Calculated properties

As1 Ba1 Mg1 Sb1 Sr1 (Cmc21); r2SCAN+rVV10; modulus of the arsenic nuclear quadrupole coupling e²Qq/h: 47.8 MHz; highest NQR transition frequency for As: 25.6 MHz
F6 Ga1 Li1 Zn1 (P42nm); r²SCAN; modulus of the zinc nuclear quadrupole coupling e²Qq/h: 4.99 MHz; highest NQR transition frequency for Zn: 1.50 MHz; main component V_zz of the EFG tensor at Ga: -1.60 ×10²¹ V/m²; gallium electric field gradient (EFG) asymmetry parameter: 0.90; modulus of the gallium nuclear quadrupole coupling e²Qq/h: 6.62 MHz; highest NQR transition frequency for Ga: 3.73 MHz
Ga1 Li3 Zn1 (P21/m); r²SCAN; modulus of the gallium nuclear quadrupole coupling e²Qq/h: 5.83 MHz; highest NQR transition frequency for Ga: 2.99 MHz
K2 Na2 Se4 Th1 (C2/m); r2SCAN+rVV10; modulus of the sodium nuclear quadrupole coupling e²Qq/h: 1.71 MHz; highest NQR transition frequency for Na: 0.965 MHz; main component V_zz of the EFG tensor at Th: 17.1 ×10²¹ V/m²; thorium electric field gradient (EFG) asymmetry parameter: 0.74; modulus of the thorium nuclear quadrupole coupling e²Qq/h: 1284 MHz; highest NQR transition frequency for Th: 354 MHz
Ba3 Mo1 Na1 O6 (C2/c); r2SCAN+U; modulus of the molybdenum nuclear quadrupole coupling e²Qq/h: 3.19 MHz; highest NQR transition frequency for Mo: 0.952 MHz
Al1 Pt1 Sc1 Si1 (C2/m); r²SCAN; modulus of the aluminum nuclear quadrupole coupling e²Qq/h: 3.08 MHz; highest NQR transition frequency for Al: 0.881 MHz; main component V_zz of the EFG tensor at Si: 1.92 ×10²¹ V/m²; silicon electric field gradient (EFG) asymmetry parameter: 0.45
Rb1 S2 Yb1 (R-3m); r2SCAN+rVV10; modulus of the sulfur nuclear quadrupole coupling e²Qq/h: 2.75 MHz; highest NQR transition frequency for S: 1.38 MHz
TiPt8Zn2 (C2/m); r²SCAN; modulus of the zinc nuclear quadrupole coupling e²Qq/h: 6.67 MHz; highest NQR transition frequency for Zn: 1.92 MHz
Sr2Bi2O2Se3 (C2/m); r²SCAN; modulus of the bismuth nuclear quadrupole coupling e²Qq/h: 355 MHz; highest NQR transition frequency for Bi: 59.1 MHz; main component V_zz of the EFG tensor at O: 8.45 ×10²¹ V/m²; oxygen electric field gradient (EFG) asymmetry parameter: 0.00; modulus of the oxygen nuclear quadrupole coupling e²Qq/h: 5.23 MHz; highest NQR transition frequency for O: 1.57 MHz
K2C6O4Br2·2H2O (P21/c); r2SCAN+rVV10; modulus of the bromine nuclear quadrupole coupling e²Qq/h: 552 MHz; highest NQR transition frequency for Br: 276 MHz
K1 Li2 O4 V1 (I-42m); r²SCAN; modulus of the lithium nuclear quadrupole coupling e²Qq/h: 0.239 MHz; highest NQR transition frequency for Li: 0.120 MHz; main component V_zz of the EFG tensor at V: -2.43 ×10²¹ V/m²; vanadium electric field gradient (EFG) asymmetry parameter: 0.00; modulus of the vanadium nuclear quadrupole coupling e²Qq/h: 3.06 MHz; highest NQR transition frequency for V: 0.656 MHz
CrRe2O8 (C2/m); r2SCAN+U+rVV10; modulus of the rhenium nuclear quadrupole coupling e²Qq/h: 884 MHz; highest NQR transition frequency for Re: 240 MHz
BiTiNbO6 (P-31c); r²SCAN; modulus of the titanium nuclear quadrupole coupling e²Qq/h: 2.26 MHz; highest NQR transition frequency for Ti: 0.484 MHz; main component V_zz of the EFG tensor at Nb: 3.53 ×10²¹ V/m²; niobium electric field gradient (EFG) asymmetry parameter: 0.00; modulus of the niobium nuclear quadrupole coupling e²Qq/h: 27.3 MHz; highest NQR transition frequency for Nb: 4.55 MHz
In2 Pd2 Pt3 (C2/m); r²SCAN; modulus of the indium nuclear quadrupole coupling e²Qq/h: 113 MHz; highest NQR transition frequency for In: 18.8 MHz
Na2H2S (I4/mmm); r²SCAN; modulus of the hydrogen nuclear quadrupole coupling e²Qq/h: 0.205 MHz; highest NQR transition frequency for H: 0.154 MHz; main component V_zz of the EFG tensor at S: 0.88 ×10²¹ V/m²; sulfur electric field gradient (EFG) asymmetry parameter: 0.00; modulus of the sulfur nuclear quadrupole coupling e²Qq/h: 1.48 MHz; highest NQR transition frequency for S: 0.742 MHz
Ca2Cu(Te2O4F2)(TeO3)2 (P-1); r2SCAN+U; modulus of the copper nuclear quadrupole coupling e²Qq/h: 45.7 MHz; highest NQR transition frequency for Cu: 22.9 MHz; main component V_zz of the EFG tensor at F: 11.5 ×10²¹ V/m²; fluorine electric field gradient (EFG) asymmetry parameter: 0.18